Compound, Symmetry, Case, Method, Remark, Result
orthorhombic B2C2CuLi, "Imm2, #44", -, PET-OMAD-S (machine-learned potential), -, mean atomic volume 8.1 Å³/atom
AuCrO2, R-3m, on the lattice of AgCrO2, PBE, -, net magnetization 0.75 μB per atom
tetragonal HfSe4Sn, "P-4m2, #115", -, r²SCAN, -, mean density of states in a window of roughly ±0.2 eV centred on EF 0.148 states/eV per atom
rhombohedral NaNdS2, "R-3m, #166", -, PET-OMat-S+D3(BJ) (machine-learned potential), without LO-TO splitting, highest-frequency Γ mode without LO–TO splitting 267 cm⁻¹
trigonal HfSSe3V, "P3m1, #156", -, rev-vdW-DF2, -, mean density of states in a window of roughly ±0.4 eV centred on EF 0.454 states/eV per atom; spin polarisation near the Fermi level 55.43 %; maximum atom-resolved spin moment 1.161 μ_B
cubic CaF2, -, "(001) biaxial strain, ε = +0.5%", PBE, -, strain-induced change in total energy 0.301 meV atom⁻¹; direction-averaged in-plane stress σip (positive for tension) 0.860 GPa
SnSi7, Amm2, "+2% biaxial strain in the (001) plane, other dimensions held", r²SCAN, without LO-TO splitting, highest-frequency Γ mode without LO–TO splitting 473 cm⁻¹
Cs2In2Br3F3, R3m, +2.4% biaxial strain in the (0001) plane, LDA, -, a-axis lattice constant 7.385 angstrom; length of lattice vector c 16.94 angstrom; ρ 4.933 g cm⁻³; average nearest-neighbor distance 2.536 angstrom; shortest center-to-vertex distance in the In coordination polyhedron 2.072 angstrom; longest In bond length in the first coordination shell 2.652 angstrom
LaRh2B2C, I4/mmm, -, PBE, -, c-axis resistivity–mean free path product 19.65 10⁻¹⁶ Ω m²
trigonal ordered In0.75Ga0.25Te, "P3m1, #156", -, revPBE+D3(BJ), doubtful: the gap is so narrow that the bands may be inverted, CBM effective mass 0.26 mₑ
monoclinic Co2Fe2NiPd, "Cm, #8", -, LDA, -, mean atomic volume 11.1 Å³/atom
cubic BRu2V3Zr, "Fd-3m, #227", -, PBE, -, a-axis lattice constant 11.70 angstrom
orthorhombic MoNbO8V2, "Cmmm, #65", "(100) biaxial strain, ε = +2%", PET-OMat-S (machine-learned potential), doubtful: it relaxed to a cell whose proportions differ from the given one's by over 8%, mean atomic volume 11.8 Å³/atom
YGaAl2N4, P3m1, on the lattice of InGaAl2N4, revPBE, -, computed bandgap energy 2.01 eV
tetragonal Ca2O8TeW, "I-4, #82", -, PBE, -, CBM effective mass 1.13 mₑ
tetragonal BrCu2N, "P-4m2, #115", -, PET-OMAD-S (machine-learned potential), -, wavenumber of the lowest-lying optical phonon at the Brillouin zone centre (negative if imaginary) 71.68 cm⁻¹
monoclinic S2Se2SnZr, "P2/m, #10", -, optB86b-vdW, -, mean density of states in a window of roughly ±0.2 eV centred on EF 0.204 states/eV per atom
tetragonal HfO8SiZr2, "P-4m2, #115", -, PBEsol, -, mean atomic volume 10.5 Å³/atom
cubic HgSr, "Pm-3m, #221", -, MACE-MPA-0 (machine-learned potential), without LO-TO splitting, highest-frequency Γ mode without LO–TO splitting 76 cm⁻¹
orthorhombic ordered W0.5Mo0.5Si2, "Cmmm, #65", "(100) biaxial strain, ε = +1.5%", rSCAN, -, mean density of states in a window of roughly ±0.2 eV centred on EF 0.071 states/eV per atom
BiVO4, P2/m, -, PBEsol, -, formation energy per atom -1.65 eV/atom
orthorhombic B4GeLi, "Pmmm, #47", -, PBE, -, formation energy per atom 0.23 eV/atom
hexagonal CuMgO2, "P-6m2, #187", "(0001) biaxial strain, ε = +2%", r²SCAN, "doubtful: the k-mesh, or the interpolation on it, may be too coarse", average nearest-neighbor distance 2.009 angstrom; shortest center-to-vertex distance in the Cu coordination polyhedron 2.009 angstrom; longest Cu bond length in the first coordination shell 2.064 angstrom
Cu2FCl, P4/mmm, at 2 GPa, PBEsol, -, computed bandgap energy 0.00 eV